DFT results

At the DFT (r2SCAN) level, PtS (P42/mmc) (+1.5% biaxial strain in the (001) plane) (remark: without LO-TO splitting) shows a highest Γ-point phonon frequency of 470 cm-1.
According to DFT (PBEsol), rhombohedral Ba$_{3}$Bi$_{2}$ intermetallic (R$\bar{3}$c) (remark: without LO-TO splitting) has a highest Γ-point phonon frequency of 102 cm-1.
At the DFT (PBEsol) level, rhombohedral CdMgC$_{2}$N$_{4}$ (R$\bar{3}$m) (remark: without LO-TO splitting) shows a highest Γ-point phonon frequency of 2244 cm-1.
At the HSE06+D3 level, rhombohedral CH$_{6}$BF$_{4}$N$_{3}$ (R3m) (at 3 GPa) (remark: without LO-TO splitting) shows a highest Γ-point phonon frequency of 3688 cm-1.
At the MACE-MPA-0 (machine-learned potential) level, hexagonal Mo$_{3}$Co$_{2}$Cu$_{3}$ intermetallic (P$\bar{6}$2m) (remark: without LO-TO splitting) shows a highest Γ-point phonon frequency of 208 cm-1.
According to DFT (PBEsol), rhombohedral GeC (R3m) (with the lattice vectors of SiC) (remark: without LO-TO splitting) has a highest Γ-point phonon frequency of 906 cm-1.
At the PET-OMAD-S (machine-learned potential) level, tetragonal Al$_{3}$N$_{2}$As (I$\bar{4}$m2) (+1.5% isotropic strain within the (001) plane) (remark: without LO-TO splitting) shows a highest Γ-point phonon frequency of 598 cm-1.
According to DFT (r2SCAN), orthorhombic Mn$_{5}$Fe$_{3}$ intermetallic (Cmmm) (remark: doubtful; without LO-TO splitting) has a highest Γ-point phonon frequency of 262 cm-1.
According to DFT (LDA), NiAl2 (Fm-3m) (on the lattice of NiSi2) (remark: without LO-TO splitting) has a highest Γ-point phonon frequency of 383 cm-1.
At the MACE-MPA-0 (machine-learned potential) level, rhombohedral Mg$_{2}$Pb$_{5}$Se$_{2}$Te$_{5}$ (R3m) (remark: without LO-TO splitting) shows a highest Γ-point phonon frequency of 213 cm-1.
At the MACE-MPA-0+D3(BJ) (machine-learned potential) level, monoclinic Sr$_{2}$Cs$_{2}$STe$_{2}$ (C2/m) (remark: without LO-TO splitting) shows a highest Γ-point phonon frequency of 298 cm-1.
According to DFT (PBEsol), tetragonal Al$_{2}$Ir$_{2}$FeMnZr$_{2}$ (P$\bar{4}$m2) (remark: without LO-TO splitting) has a highest Γ-point phonon frequency of 344 cm-1.
At the DFT (PBEsol) level, CsCuZnSe2 (Cmme) (remark: without LO-TO splitting) shows a highest Γ-point phonon frequency of 312 cm-1.
At the DFT (r2SCAN) level, tetragonal Pb$_{3}$SeTe$_{2}$ (I4/mmm) (remark: without LO-TO splitting) shows a highest Γ-point phonon frequency of 110 cm-1.
At the DFT (PBEsol) level, trigonal La$_{6}$Co$_{2}$Pt intermetallic (P$\bar{3}$1m) (remark: without LO-TO splitting) shows a highest Γ-point phonon frequency of 151 cm-1.
At the MACE-MPA-0 (machine-learned potential) level, trigonal lead niobium hafnium oxide (Pb$_{3}$Nb$_{2}$HfO$_{9}$) (P$\bar{3}$m1) (remark: without LO-TO splitting) shows a highest Γ-point phonon frequency of 642 cm-1.
According to PET-MAD-S 1.6 (machine-learned potential), cubic LiYCu$_{4}$ intermetallic (F$\bar{4}$3m) (remark: without LO-TO splitting) has a highest Γ-point phonon frequency of 327 cm-1.
At the DFT (PBEsol) level, LuGaAl2O6 (P4/mmm) (remark: without LO-TO splitting) shows a highest Γ-point phonon frequency of 842 cm-1.
At the DFT (PBEsol) level, tetragonal MgTaCo$_{6}$ intermetallic (P4/mmm) (remark: without LO-TO splitting) shows a highest Γ-point phonon frequency of 374 cm-1.
According to DFT (PBEsol), tetragonal zirconium platinum arsenide (Zr$_{3}$Pt$_{4}$As$_{4}$) (I$\bar{4}$2m) (remark: without LO-TO splitting) has a highest Γ-point phonon frequency of 250 cm-1.
At the DFT (r2SCAN) level, tetragonal Hf$_{8}$Ru$_{3}$Pd intermetallic (P4/mmm) (remark: without LO-TO splitting) shows a highest Γ-point phonon frequency of 184 cm-1.
At the PET-OMat-S (machine-learned potential) level, orthorhombic Hf$_{6}$ZnAl$_{5}$ intermetallic (Cmmm) (remark: without LO-TO splitting) shows a highest Γ-point phonon frequency of 300 cm-1.
According to r2SCAN+D3(BJ), triclinic C$_{4}$H$_{5}$N$_{3}$O$_{2}$ (P1) (at 3 GPa) (remark: without LO-TO splitting) has a highest Γ-point phonon frequency of 3261 cm-1.
At the EAM (force field) level, TiNi4Au (F-43m) (remark: without LO-TO splitting) shows a highest Γ-point phonon frequency of 395 cm-1.